1. MoReS4, sheet: DFT-PBEsol electron affinity χ 4.4 eV
2. Ag2HgSiS3Se(010) surface [Cm], slab thickness = 3.9 Å: SCAN+rVV10 electron affinity χ 5.0 eV
3. LaO2 [Immm], (010) surface, 13.2 Å film: DFT-HSE06 electron affinity χ 1.0 eV
4. Li2RuSnO6(100) surface [Pnn2], slab thickness = 4.9 Å: vdW-DF electron affinity χ 5.3 eV
5. WN2 [P6422], (10-11) surface, 15.8 Å film: rev-vdW-DF2 electron affinity χ 5.3 eV
6. BaMgO2(010) surface [Pnma], slab thickness = 8.7 Å: WC electron affinity χ 0.8 eV
7. Ti2PdS6 [P-1], atomically thin sheet, 3 ML: optB88-vdW electron affinity χ 5.3 eV
8. Cs2NaScH6(110) surface [Fm-3m], slab thickness = 9.4 Å: HLE17 electron affinity χ 3.0 eV
9. InSb3STe5 [Cm], atomically thin sheet, 1 ML: r2SCAN+D3(BJ) (remark: doubtful) electron affinity χ 4.6 eV
10. NaLuSe2(11-20) surface [R-3m], slab thickness = 10.0 Å: DFT-HSE06 electron affinity χ 2.6 eV
11. K2CaBr4(100) surface [C2/m], slab thickness = 6.1 Å: r2SCAN+D3(BJ)-ATM electron affinity χ 1.3 eV
12. Cs2TlAs [Amm2], (010) surface, 5.6 Å film: DFT-HSE06 electron affinity χ 0.9 eV
13. WTe2, atomically thin sheet: HISS+SOC electron affinity χ 3.6 eV
14. SrPO3F [P21/c], (001) surface, 10.3 Å film: DFT-HSE06 electron affinity χ 1.3 eV
15. CsIBr2 [R-3m], (11-20) surface, 6.4 Å film: DFT-PBEsol electron affinity χ 4.2 eV
16. KLiCu2Cl4(001) surface [I222], slab thickness = 12.0 Å: DFT (LDA) electron affinity χ 3.2 eV
17. GeAs2 [Pbam], atomically thin sheet, 1 ML: DFT (LDA) electron affinity χ 4.1 eV
18. BiSeBr, neutral selenium vacancy (VSe) in a sheet, 36 atoms/cell: HSE12s (remark: doubtful) electron affinity χ 4.9 eV
19. Sn3AsTe2, (110)-oriented slab, ≈12-Å-thick layer with the outermost Sn substituted by Hf, indices in the ordered crystal's lattice basis: HSE12s electron affinity χ 3.7 eV
20. CdSn3Te4(110) surface [P4/mmm], slab thickness = 9.3 Å: HISS (remark: doubtful) electron affinity χ 3.9 eV
21. CaPtH4, (001) film, about 10 Å thick (on the ordered crystal's own axes): DFT-r2SCAN electron affinity χ 4.4 eV
22. InAl4P3Sb2(11-20) surface [R3m], slab thickness = 6.2 Å: SOGGA electron affinity χ 4.9 eV
23. RhAlCl6, atomically thin sheet: GAM electron affinity χ 5.0 eV
24. SrSnF6 [Fm-3m], (001) surface, 4.4 Å film: SCAN+rVV10 electron affinity χ 2.7 eV
25. La2CoMnO6 [P21/c], (010) surface, 10.8 Å film: DFT-r2SCAN electron affinity χ 4.3 eV
26. ScSb3Se4Te2 [Cm], atomically thin sheet, 2 ML: DFT-r2SCAN (remark: doubtful) electron affinity χ 5.6 eV
27. SbSe2 [C2/m], atomically thin sheet, 4 ML: rVV10 electron affinity χ 4.3 eV
28. RhSbS(001) surface [P2_13], slab thickness = 6.0 Å: DFT-PBEsol electron affinity χ 4.5 eV
29. CuC3NH4I [P-1], atomically thin sheet, 1 ML: r2SCAN+D4+SOC electron affinity χ 3.4 eV
30. AgNO3(001) surface [P2_12_12], slab thickness = 5.1 Å: DFT (LDA) electron affinity χ 4.7 eV
31. CaAl2Te4 [P4/nbm], (100) surface, 12.0 Å film: DFT-PBEsol electron affinity χ 3.9 eV
32. SnO(010) surface [P2_12_12_1], slab thickness = 13.6 Å: r2SCAN+D3(BJ)-ATM electron affinity χ 3.7 eV; vs measured: SnO (P4/nmm): electron affinity = 3.8 eV (printed film about 4 nm thick, UPS)